Calculated properties

r2SCAN + SOC predicts that Fe7Ir (I4/mmm, no. 139) has an orbital moments (spins along c, Ir) of 0.075 μB and an orbital moments (spins along a, Ir) of 0.069 μB.
r2SCAN gives FeHC5O4 (C2/m) a Curie temperature of 46 K, a mean field temperature of 67 K, a Curie Weiss temperature of 67 K and a magnon bandwidth of 16 meV.